DFT results

the first transition state in the aqueous cleavage of the Si-N bond of Si(OH)3-NHSiH3 (a cluster model of silicon nitride) by HF2⁻, 6 further explicit waters, etchant at 1 mol/L, associative path; at this point: Si-F forms
functional: ωB97M-V/SMD//B3LYP-D4
Wiberg bond index (WBI) for the Si-N bond to the departing group: 0.51
intrinsic atomic orbital partial charge on the central silicon atom: 1.88 e
IAO charge on the leaving N: -0.96 e
Wiberg bond order (WBO) of the forming silicon–fluorine bond: 0.16

fourth first-order saddle point for rupture of the Si-N bond of the SiF$_{3}$-N(SiH$_{3}$)$_{2}$ cluster (a model of silicon nitride) by OH⁻ in aqueous solution, 6 further explicit waters, etchant at 1 mol/L, associative path; at this point: Si-N breaks
functional: ωB97M-V/SMD//B3LYP-D4
Wiberg bond index (WBI) for the Si-N bond to the departing group: 0.16
intrinsic atomic orbital partial charge on the central silicon atom: 1.95 e
IAO charge on the leaving N: -1.14 e

third transition state in the aqueous cleavage of the Si-N bond of SiF2-NH in the ring SiF2NH(SiH2NH) (a cluster model of silicon nitride) by H3PO4, 3 further explicit waters, etchant at 1 mol/L, associative path; at this point: H transfer
functional: ωB97M-V/SMD//B3LYP-D4
Wiberg bond index (WBI) for the Si-N bond to the departing group: 0.35
intrinsic atomic orbital partial charge on the central silicon atom: 1.95 e
IAO charge on the leaving N: -0.97 e

the fourth transition state in the aqueous cleavage of the Si-N bond of SiF3-N(SiH3)2 (a cluster model of silicon nitride) by acetic acid, 3 further explicit waters, etchant at 1 mol/L, associative path; at this point: Si-O forms and 3 H transfers
functional: ωB97M-V/SMD//B3LYP-D4
Wiberg bond index (WBI) for the Si-N bond to the departing group: 0.46
intrinsic atomic orbital partial charge on the central silicon atom: 1.93 e
IAO charge on the leaving N: -1.09 e
Wiberg bond order (WBO) of the forming silicon–oxygen bond: 0.27